compound  case  method  result
second transition state for Si–Ge bond cleavage in SiH(GeH<sub>3</sub>)(SiH<sub>3</sub>)-GeH<sub>3</sub> (SiGe cluster model) by HF in aqueous solution  3 further explicit waters, etchant at 1 mol/L, associative path; at this point: Si-Ge breaks  B3LYP-D4/C-PCM  Si(central)–Ge(leaving) bond length 3.835 angstrom; magnitude of the imaginary frequency ν‡ 55 cm-1
second intermediate in the aqueous cleavage of the Si-Ge bond of SiH(GeH3)2-GeH3 (a cluster model of SiGe) by F⁻  3 further explicit waters, etchant at 1 mol/L, associative path; at this point: with the bond broken and a new group on the center  B3LYP-D4/C-PCM  Si(central)–Ge(leaving) bond length 3.756 angstrom; length of the new Si-F bond 1.675 angstrom; angle between the newly bound group and the leaving group at the reaction center 172 degrees
the intermediate in the aqueous oxidation of the Si-Ge bond of Si(OH)3-GeH3 (a cluster model of SiGe) by HO2⁻  3 further explicit waters, etchant at 1 mol/L, multistep oxidation; at this point: adduct  B3LYP-D4/C-PCM  Si(central)–Ge(leaving) bond length 2.426 angstrom
the first intermediate in the aqueous cleavage of the Si-Ge bond of SiH(GeH3)(SiH3)-GeH3 (a cluster model of SiGe) by F⁻  3 further explicit waters, etchant at 1 mol/L, associative path; at this point: adduct  B3LYP-D4/C-PCM  Si(central)–Ge(leaving) bond length 2.393 angstrom; length of the new Si-F bond 1.921 angstrom; angle between the newly bound group and the leaving group at the reaction center 91 degrees
second transition state in the aqueous oxidation of the Si-Ge bond of Si(GeH3)2(OH)-GeH3 (a cluster model of SiGe) by H2O2  3 further explicit waters, etchant at 1 mol/L, multistep oxidation; at this point: H transfer  B3LYP-D4/C-PCM  Si(central)–Ge(leaving) bond length 2.423 angstrom; magnitude of the imaginary frequency ν‡ 495 cm-1
second transition state in the aqueous oxidation of the Si-Ge bond of SiH2(OH)-Ge(GeH3)3 (a cluster model of SiGe) by H2O2  3 further explicit waters, etchant at 1 mol/L, multistep oxidation; at this point: 2 H transfers  B3LYP-D4/C-PCM  Si(central)–Ge(leaving) bond length 2.444 angstrom; magnitude of the imaginary frequency ν‡ 525 cm-1
the first transition state in the aqueous oxidation of the Si-Ge bond of Si(OSiH3)3-GeH3 (a cluster model of SiGe under its native oxide) by peracetic acid  3 further explicit waters, etchant at 1 mol/L, multistep oxidation; at this point: Si-O forms and H transfer  B3LYP-D4/C-PCM  Si(central)–Ge(leaving) bond length 2.386 angstrom; magnitude of the imaginary frequency ν‡ 395 cm-1; length of the partially formed Si-O bond 2.161 angstrom; angle between the incoming and leaving groups at the reaction center 81 degrees
SiGe cluster model Si(GeH<sub>3</sub>)(OH)<sub>2</sub>-GeH<sub>3</sub> in the intermediate state of its Si–Ge bond-breaking reaction with HCl in water  3 further explicit waters, etchant at 1 mol/L, its parts already together, direct path with no adduct; at this point: with the bond broken and a new group on the center  B3LYP-D4/C-PCM  Si(central)–Ge(leaving) bond length 4.546 angstrom; length of the new Si-Cl bond 2.102 angstrom; angle between the newly bound group and the leaving group at the reaction center 67 degrees
second transition state in the aqueous oxidation of the Si-Ge bond of Si(SiH3)2(OH)-GeH3 (a cluster model of SiGe) by H2O2  3 further explicit waters, etchant at 1 mol/L, multistep oxidation; at this point: H transfer  B3LYP-D4/C-PCM  Si(central)–Ge(leaving) bond length 2.573 angstrom; magnitude of the imaginary frequency ν‡ 555 cm-1
the second transition state in the aqueous cleavage of the Si-Ge bond of Si(GeH3)F2-GeH3 (a cluster model of SiGe) by HF2⁻  3 further explicit waters, etchant at 1 mol/L, associative path; at this point: Si-F forms and H transfer  B3LYP-D4/C-PCM  Si(central)–Ge(leaving) bond length 2.415 angstrom; magnitude of the imaginary frequency ν‡ 164 cm-1; length of the partially formed Si-F bond 2.272 angstrom; angle between the incoming and leaving groups at the reaction center 80 degrees
first transition state (TS1) for OH⁻ attack on SiH<sub>2</sub>(GeH<sub>3</sub>)-GeH<sub>3</sub> (a cluster representing SiGe) leading to Si–Ge bond rupture in water  3 further explicit waters, etchant at 1 mol/L, associative path; at this point: Si-O forms  B3LYP-D4/C-PCM  Si(central)–Ge(leaving) bond length 2.386 angstrom; magnitude of the imaginary frequency ν‡ 126 cm-1; length of the partially formed Si-O bond 2.336 angstrom; angle between the incoming and leaving groups at the reaction center 82 degrees
INT2 for Si–Ge bond cleavage in Si(SiH<sub>3</sub>)<sub>2</sub>(OH)-GeH<sub>3</sub> (SiGe cluster model) by aqueous HF<sub>2</sub>⁻  3 further explicit waters, etchant at 1 mol/L, associative path; at this point: with the bond broken and a new group on the center  B3LYP-D4/C-PCM  Si(central)–Ge(leaving) bond length 3.298 angstrom; length of the new Si-F bond 1.672 angstrom; angle between the newly bound group and the leaving group at the reaction center 174 degrees
second intermediate in the aqueous cleavage of the Si-Ge bond of Si(GeH3)(OH)2-GeH3 (a cluster model of SiGe) by F⁻  3 further explicit waters, etchant at 1 mol/L, associative path; at this point: with the bond broken and a new group on the center  B3LYP-D4/C-PCM  Si(central)–Ge(leaving) bond length 4.272 angstrom; length of the new Si-F bond 1.629 angstrom; angle between the newly bound group and the leaving group at the reaction center 106 degrees
initial intermediate in aqueous-phase Si–Ge bond breaking by NH<sub>3</sub> in the Si(GeH<sub>3</sub>)(OH)<sub>2</sub>–GeH<sub>3</sub> cluster model of SiGe  3 further explicit waters, etchant at 1 mol/L, associative path; at this point: adduct  B3LYP-D4/C-PCM  Si(central)–Ge(leaving) bond length 2.406 angstrom; length of the new Si-N bond 2.196 angstrom; angle between the newly bound group and the leaving group at the reaction center 87 degrees
the second intermediate in the aqueous cleavage of the Si-Ge bond of Si(OSiH3)(GeH3)2-GeH3 (a cluster model of SiGe under its native oxide) by HF2⁻  3 further explicit waters, etchant at 1 mol/L, associative path; at this point: with the bond broken and a new group on the center  B3LYP-D4/C-PCM  Si(central)–Ge(leaving) bond length 3.962 angstrom; length of the new Si-F bond 1.648 angstrom; angle between the newly bound group and the leaving group at the reaction center 170 degrees
initial intermediate in aqueous-phase Si–Ge bond breaking by HF in the SiH<sub>2</sub>(OH)–Ge(SiH<sub>3</sub>)<sub>3</sub> cluster model of SiGe  3 further explicit waters, etchant at 1 mol/L, associative path; at this point: adduct  B3LYP-D4/C-PCM  Si(central)–Ge(leaving) bond length 2.593 angstrom; length of the new Si-F bond 1.753 angstrom; angle between the newly bound group and the leaving group at the reaction center 178 degrees
second transition state in the aqueous oxidation of the Si-Ge bond of Si(GeH3)2(OH)-GeH3 (a cluster model of SiGe) by peracetic acid  3 further explicit waters, etchant at 1 mol/L, multistep oxidation; at this point: Ge-O forms, Si-Ge breaks and O-O breaks  B3LYP-D4/C-PCM  Si(central)–Ge(leaving) bond length 2.481 angstrom; magnitude of the imaginary frequency ν‡ 355 cm-1
second transition state for cleavage of the Si–Ge bond in the SiGe cluster model Si(GeH<sub>3</sub>)<sub>2</sub>(OH)-GeH<sub>3</sub> by OH⁻ in water  3 further explicit waters, etchant at 1 mol/L, associative path; at this point: Si-Ge breaks  B3LYP-D4/C-PCM  Si(central)–Ge(leaving) bond length 3.195 angstrom; magnitude of the imaginary frequency ν‡ 42 cm-1
second intermediate in the aqueous oxidation of the Si-Ge bond of SiH2(OH)-GeH3 (a cluster model of SiGe) by H2O2  3 further explicit waters, etchant at 1 mol/L, multistep oxidation; at this point: adduct  B3LYP-D4/C-PCM  Si(central)–Ge(leaving) bond length 2.393 angstrom
third transition state (TS3) in the mechanism by which HF breaks the Si–Ge bond of Si(OH)<sub>3</sub>-GeH<sub>3</sub> (a cluster representing SiGe) in water  3 further explicit waters, etchant at 1 mol/L, associative path; at this point: H transfer  B3LYP-D4/C-PCM  Si(central)–Ge(leaving) bond length 4.267 angstrom; magnitude of the imaginary frequency ν‡ 534 cm-1
the second intermediate in the aqueous oxidation of the Si-Ge bond of Si(SiH3)2(OH)-GeH3 (a cluster model of SiGe) by H2O2  3 further explicit waters, etchant at 1 mol/L, multistep oxidation; at this point: adduct  B3LYP-D4/C-PCM  Si(central)–Ge(leaving) bond length 2.514 angstrom
intermediate in the aqueous oxidation of the Si-Ge bond of SiH2F-GeH3 (a cluster model of SiGe) by HO2⁻  3 further explicit waters, etchant at 1 mol/L, multistep oxidation; at this point: adduct  B3LYP-D4/C-PCM  Si(central)–Ge(leaving) bond length 2.415 angstrom; length of the new Si-O bond 1.843 angstrom; angle between the newly bound group and the leaving group at the reaction center 86 degrees
third transition state in the aqueous cleavage of the Si-Ge bond of SiH(SiH3)2-GeH3 (a cluster model of SiGe) by F⁻  3 further explicit waters, etchant at 1 mol/L, associative path; at this point: Si-O forms and H transfer  B3LYP-D4/C-PCM  Si(central)–Ge(leaving) bond length 4.204 angstrom; magnitude of the imaginary frequency ν‡ 1306 cm-1; length of the partially formed Si-O bond 1.949 angstrom; angle between the incoming and leaving groups at the reaction center 44 degrees
INT2 for Si–Ge bond cleavage in SiH<sub>2</sub>(OH)-Ge(GeH<sub>3</sub>)<sub>3</sub> (SiGe cluster model) by aqueous HF<sub>2</sub>⁻  3 further explicit waters, etchant at 1 mol/L, associative path; at this point: with the bond broken and a new group on the center  B3LYP-D4/C-PCM  Si(central)–Ge(leaving) bond length 4.744 angstrom; length of the new Si-F bond 1.631 angstrom; angle between the newly bound group and the leaving group at the reaction center 142 degrees